Compound & Case & Theory & Remark & Result \\
\hline
NH$_{2}$/NH-terminated amorphous Si$_{3}$N$_{4}$ after structural rearrangement & one impact of a neutral 5 eV O atom, incident along the normal, aimed at a point 0.1 Å from the highest Si atom, on a line that passes 0.60 Å from H 0.7 Å above the top and 0.66 Å from N at the top, slab at 0 K, at the moment of the greatest force on the projectile & r2SCAN molecular dynamics & one trajectory, not a mean; a learned potential made the glass & total force on the impinging particle 20.1 eV/Å; distance from the impinging particle to its closest hydrogen neighbor 0.78 angstrom; depth of the projectile relative to the highest host atom (positive below, negative above) 0.27 angstrom \\
Si(100)-(2×1), with one Cl on each dimer atom & one impact of a neutral 25 eV F atom, incident along the normal, aimed at a point 0.1 Å from the highest Si atom, on a line that passes 0.75 Å from Cl 1.9 Å above the top and 0.10 Å from Si at the top, slab at 0 K, at the moment of the greatest force on the projectile & r2SCAN molecular dynamics & one trajectory, not a mean & total force on the impinging particle 48.7 eV/Å; distance from the impinging particle to its closest chlorine neighbor 1.18 angstrom; depth of the projectile relative to the highest host atom (positive below, negative above) -2.64 angstrom; projectile kinetic energy 12.92 eV \\